Computed values

Calculations on Ni₄In₇SnO₁₆ [P2/m] (double counting: following, bands: r2scan, kelvin: 600, wavelength: 5000) with r²SCAN+DMFT at 600 K with no U on the anions, paramagnetic yield a DMFT energy of the lowest plasmon for the most conductive or the average polarisation of 1.16 eV.

With r²SCAN+DMFT at 600 K with no U on the anions, paramagnetic, we obtain for orthorhombic CaVO3 [Pnma] (double counting: following, bands: r2scan, kelvin: 600, wavelength: 5000) a DMFT energy of the lowest plasmon for the most conductive or the average polarisation of 1.55 eV.